Simulation summary

La2SSe2 [P-6m2] by PET-OMat-S+D3(BJ) (machine-learned potential) => formation energy from the elements -1.81 eV per atom
La2RuVO6 [P4/mmm] by GGA-PBE => formation energy from the elements -2.42 eV per atom
Sr2ZrTiO6 [P4mm] by r²SCAN+rVV10 => formation energy from the elements -3.55 eV per atom
ZrMoSe2Te2, sheet by GGA-PBE => formation energy from the elements -0.62 eV per atom
In2GaAlN4 [Cm] by PBE+D2 (remark: doubtful: it includes the strain energy of another functional's geometry) => formation energy from the elements -0.47 eV per atom
MoSi2-type TaNi2 by MACE-MPA-0 (machine-learned potential) => formation energy from the elements -0.33 eV per atom
W2MoO9 [Cmmm] by DFT-LDA (remark: doubtful: it includes the strain energy of another functional's geometry) => formation energy from the elements -2.37 eV per atom
Lu2InGaO6 [P-3m1] by MACE-MPA-0 (machine-learned potential) => formation energy from the elements -2.59 eV per atom